First-principles data

RuP (ruthenium monophosphide) (space group P2₁/c); r²SCAN; magnetic moment: 0.0 μB/atom
ZnSrAsF (space group P4/nmm); r²SCAN; aa component of the lattice thermal conductivity tensor at 300 K (BTE with r2SCAN force constants): 4.86 W/mK; κ_lat,b (300 K, BTE, r2SCAN): 4.86 W/mK; κL,c(300 K) from DFT (r2SCAN) + phonon BTE: 2.96 W/mK; cutoff MFP giving half of the total lattice thermal conductivity at 300 K by the BTE with the r2SCAN meta-GGA: 22.8 nm; average lattice thermal conductivity κL at 300 K without isotope scattering (Boltzmann transport equation, r2SCAN): 4.25 W/mK; four-phonon scattering fraction for heat-carrying modes at 300 K from the Boltzmann transport equation with r2SCAN: 8.0 %
Al₃Ga₄Th₂ (space group Cmce); r²SCAN; heat of formation: -0.5 eV/atom
SiS2 (space group Fdd2); r2SCAN with the gap of HSE06, with independent particles; film extinction coefficient at 633 nm: 0.00; film refractive index at 633 nm: 2.26
(100) RhAsS surface (space group P2₁3); r2SCAN+rVV10; surface energy per unit area: 1.5 J m⁻²
(21̄1̄1) Ti₆N surface (space group P3̄1m); r²SCAN; work function φ: 3.9 eV
gadolinium ferrite perovskite; r2SCAN+U; Λ50 (r2SCAN+U phonon BTE, 300 K): 51.1 nm; four-phonon contribution to the total scattering rate of heat-carrying phonons at 300 K (BTE, r2SCAN+U): 8.1 %
V₂MgO₅ (space group Cmcm); HSE06; volume per atom: 13 Å³/atom